When TaMnGaC (P6$_3$mc, no. 186) is calculated with r²SCAN, the main component V$_{zz}$ of the EFG tensor at Ta is 12.1 ×10²¹ V/m², the EFG asymmetry parameter η at the Ta site is 0.00, the modulus of the tantalum nuclear quadrupole coupling e²Qq/h is 924 MHz, the highest nuclear quadrupole resonance frequency of tantalum is 198 MHz, the main component V$_{zz}$ of the EFG tensor at Mn is 0.41 ×10²¹ V/m² and the EFG asymmetry parameter η at the Mn site is 0.00.
We ran r²SCAN on Sr$_2$RhIrAl$_4$ (Amm2, no. 38) and found that its main component V$_{zz}$ of the EFG tensor at Rh is 7.67 ×10²¹ V/m² and its EFG asymmetry parameter η at the Rh site is 0.03.
We ran r²SCAN on Pt$_3$Ag$_2$Au (P$\bar{3}$m1, no. 164) and found that its main component V$_{zz}$ of the EFG tensor at Ag is -5.47 ×10²¹ V/m² and its EFG asymmetry parameter η at the Ag site is 0.00.
We ran r²SCAN on Y$_3$RuAl$_3$Ge$_2$ (P$\bar{6}$2m, no. 189) and found that its main component V$_{zz}$ of the EFG tensor at Y is 2.92 ×10²¹ V/m², its EFG asymmetry parameter η at the Y site is 0.75, its main component V$_{zz}$ of the EFG tensor at Ru is 0.92 ×10²¹ V/m², its EFG asymmetry parameter η at the Ru site is 0.00, its modulus of the ruthenium nuclear quadrupole coupling e²Qq/h is 10.2 MHz and its highest nuclear quadrupole resonance frequency of ruthenium is 3.06 MHz.
We ran r2SCAN+rVV10 on ordered FrBr$_{0.4}$Cl$_{0.6}$ (C2/m, no. 12) and found that its main component V$_{zz}$ of the EFG tensor at Br is 0.88 ×10²¹ V/m², its EFG asymmetry parameter η at the Br site is 0.00, its modulus of the bromine nuclear quadrupole coupling e²Qq/h is 6.56 MHz and its highest nuclear quadrupole resonance frequency of bromine is 3.28 MHz.
We ran r²SCAN on ScPt$_6$Al (P4/mmm, no. 123) and found that its main component V$_{zz}$ of the EFG tensor at Sc is 0.22 ×10²¹ V/m², its EFG asymmetry parameter η at the Sc site is 0.00, its modulus of the scandium nuclear quadrupole coupling e²Qq/h is 1.18 MHz, its highest nuclear quadrupole resonance frequency of scandium is 0.252 MHz, its main component V$_{zz}$ of the EFG tensor at Al is -0.16 ×10²¹ V/m² and its EFG asymmetry parameter η at the Al site is 0.00.
We ran r²SCAN on YAu$_2$Ga$_2$ (P4/nmm, no. 129) and found that its main component V$_{zz}$ of the EFG tensor at Y is 3.15 ×10²¹ V/m² and its EFG asymmetry parameter η at the Y site is 0.00.
We ran r²SCAN on CaZr$_3$N$_4$ (P6$_3$/mmc, no. 194) and found that its main component V$_{zz}$ of the EFG tensor at Ca is -3.47 ×10²¹ V/m², its EFG asymmetry parameter η at the Ca site is 0.00, its modulus of the calcium nuclear quadrupole coupling e²Qq/h is 3.42 MHz and its highest nuclear quadrupole resonance frequency of calcium is 0.733 MHz.
We ran r2SCAN+rVV10 on CaYInCl$_6$ (P$\bar{3}$1c, no. 163) and found that its main component V$_{zz}$ of the EFG tensor at In is 0.33 ×10²¹ V/m², its EFG asymmetry parameter η at the In site is 0.00, its modulus of the indium nuclear quadrupole coupling e²Qq/h is 6.20 MHz, its highest nuclear quadrupole resonance frequency of indium is 1.03 MHz, its main component V$_{zz}$ of the EFG tensor at Cl is -3.57 ×10²¹ V/m² and its EFG asymmetry parameter η at the Cl site is 0.66.
When NaSrFe2Cl8 (C2/m) is calculated with r2SCAN+U+rVV10, the main component V$_{zz}$ of the EFG tensor at Na is -0.43 ×10²¹ V/m², the EFG asymmetry parameter η at the Na site is 0.19, the modulus of the sodium nuclear quadrupole coupling e²Qq/h is 1.07 MHz, the highest nuclear quadrupole resonance frequency of sodium is 0.540 MHz, the main component V$_{zz}$ of the EFG tensor at Sr is -3.26 ×10²¹ V/m² and the EFG asymmetry parameter η at the Sr site is 0.41.
When ordered Cs$_{1.5}$K$_{0.5}$Te (P$\bar{4}$m2, no. 115) is calculated with r2SCAN+rVV10, the main component V$_{zz}$ of the EFG tensor at K is 0.27 ×10²¹ V/m², the EFG asymmetry parameter η at the K site is 0.00, the modulus of the potassium nuclear quadrupole coupling e²Qq/h is 0.399 MHz, the highest nuclear quadrupole resonance frequency of potassium is 0.199 MHz, the main component V$_{zz}$ of the EFG tensor at Te is 5.40 ×10²¹ V/m² and the EFG asymmetry parameter η at the Te site is 0.98.
When SnGeTe2 (R-3m) is calculated with r2SCAN+rVV10, the main component V$_{zz}$ of the EFG tensor at Sn is -0.33 ×10²¹ V/m², the EFG asymmetry parameter η at the Sn site is 0.00, the main component V$_{zz}$ of the EFG tensor at Ge is 0.058 ×10²¹ V/m², the EFG asymmetry parameter η at the Ge site is 0.00, the modulus of the germanium nuclear quadrupole coupling e²Qq/h is 0.275 MHz and the highest nuclear quadrupole resonance frequency of germanium is 0.046 MHz.